Within HSE06 hybrid DFT, SrTh(BO3)2 (Pmc21) is found to have a calculated minimum direct band gap of 6.59 eV, a D_calc of 5.91 g/cm^3 and an E_compound − E_competing phases of 36 meV/atom.

Within r2SCAN+rVV10, Al17O21N3 (Cm) is found to have a D_calc of 3.72 g/cm^3, an E_compound − E_competing phases of 57 meV/atom and an energy of cohesion of 6.43 eV/atom.